First-principles data

Within r2SCAN + spin-orbit coupling, orthorhombic ordered CrSBr0.5Cl0.5 in #25 is found to have an anisotropy constant K of 0.023 MJ/m³ and an E_MCA of 0.0092 meV per magnetic atom. Within r2SCAN + spin-orbit coupling, tetragonal VPt6Ag in #123 is found to have an anisotropy constant K of -0.67 MJ/m³ and an E_MCA of -0.51 meV per magnetic atom. MgMn4Pd15 in P4/mmm was studied in r2SCAN + spin-orbit coupling, where its anisotropy constant K equals -0.25 MJ/m³ and its E_MCA equals -0.12 meV per magnetic atom. tetragonal MgTaNi14 in #123 was studied in r2SCAN + spin-orbit coupling, where its anisotropy constant K equals 0.47 MJ/m³, its E_MCA equals 0.044 meV per magnetic atom, its anisotropy field B_a equals 2.5 T, its magnetic hardness parameter √(K/(μ₀M_s²)) equals 1.64 and its upper bound on (BH)_max equals 44 kJ/m³. Within r2SCAN + spin-orbit coupling, CaFeAuP in P4/nmm is found to have an anisotropy constant K of 0.33 MJ/m³ and an E_MCA of 0.15 meV per magnetic atom. tetragonal Sc2TiCu in #123 was studied in r2SCAN + spin-orbit coupling, where its anisotropy constant K equals 0.010 MJ/m³ and its E_MCA equals 0.0050 meV per magnetic atom. Within r2SCAN + spin-orbit coupling, tetragonal HfCo4Zn8 in #139 is found to have an anisotropy constant K of 0.50 MJ/m³, an E_MCA of 0.14 meV per magnetic atom, an anisotropy field B_a of 3.3 T, a magnetic hardness parameter √(K/(μ₀M_s²)) of 2.06 and an upper bound on (BH)_max of 29 kJ/m³. trigonal FrV(SO4)2 in #147 was studied in r2SCAN + spin-orbit coupling, where its anisotropy constant K equals -0.093 MJ/m³ and its E_MCA equals -0.11 meV per magnetic atom. RbBaMnS4 in P21/m was studied in r2SCAN + spin-orbit coupling, where its anisotropy constant K equals 0.0051 MJ/m³ and its E_MCA equals 0.0061 meV per magnetic atom. tetragonal Ba2CrSnO6 in #139 was studied in r2SCAN + spin-orbit coupling, where its anisotropy constant K equals -0.19 MJ/m³ and its E_MCA equals -0.16 meV per magnetic atom. tetragonal Hf2MnPd9 in #123 was studied in r2SCAN + spin-orbit coupling, where its anisotropy constant K equals -0.17 MJ/m³ and its E_MCA equals -0.20 meV per magnetic atom. triclinic MgCrV(PO4)2F2 in #1 was studied in r2SCAN + spin-orbit coupling, where its anisotropy constant K equals 0.062 MJ/m³ and its E_MCA equals 0.034 meV per magnetic atom. tetragonal V4Fe3Co in #123 was studied in r2SCAN + spin-orbit coupling, where its anisotropy constant K equals -0.024 MJ/m³ and its E_MCA equals -0.0018 meV per magnetic atom. Within r2SCAN + spin-orbit coupling, tetragonal LaYCo2Si2 in #99 is found to have an anisotropy constant K of 0.19 MJ/m³ and an E_MCA of 0.065 meV per magnetic atom. Within r2SCAN + spin-orbit coupling, TiMnRh4Zn2 in P4/mmm is found to have an anisotropy constant K of 0.85 MJ/m³ and an E_MCA of 0.58 meV per magnetic atom. Within r2SCAN + spin-orbit coupling, tetragonal MnNi2Pt in #123 is found to have an anisotropy constant K of -0.32 MJ/m³ and an E_MCA of -0.034 meV per magnetic atom. Within r2SCAN + spin-orbit coupling, tetragonal V4Cr3Ga in #123 is found to have an anisotropy constant K of 0.054 MJ/m³ and an E_MCA of 0.0050 meV per magnetic atom. Within r2SCAN + spin-orbit coupling, orthorhombic MnRh4Ga3 in #47 is found to have an anisotropy constant K of 0.065 MJ/m³, an E_MCA of 0.044 meV per magnetic atom, an anisotropy field B_a of 0.32 T, a magnetic hardness parameter √(K/(μ₀M_s²)) of 0.57 and an upper bound on (BH)_max of 51 kJ/m³. ZrCrSi in Pnma was studied in r2SCAN + spin-orbit coupling, where its anisotropy constant K equals 0.024 MJ/m³ and its E_MCA equals 0.0074 meV per magnetic atom. Within r2SCAN + spin-orbit coupling, ZrMnNi6 in P4/mmm is found to have an anisotropy constant K of -0.15 MJ/m³ and an E_MCA of -0.046 meV per magnetic atom. tetragonal MnFe in #129 was studied in r2SCAN + spin-orbit coupling, where its anisotropy constant K equals -3.58 MJ/m³ and its E_MCA equals -0.29 meV per magnetic atom. orthorhombic MoFe2Ge3 in #26 was studied in r2SCAN + spin-orbit coupling, where its anisotropy constant K equals 0.23 MJ/m³, its E_MCA equals 0.062 meV per magnetic atom and its anisotropy field B_a equals 0.98 T. Within r2SCAN + spin-orbit coupling, tetragonal Cr8Mn in #139 is found to have an anisotropy constant K of -0.012 MJ/m³ and an E_MCA of -0.0010 meV per magnetic atom. tetragonal MgMnCo in #99 was studied in r2SCAN + spin-orbit coupling, where its anisotropy constant K equals -0.59 MJ/m³ and its E_MCA equals -0.081 meV per magnetic atom.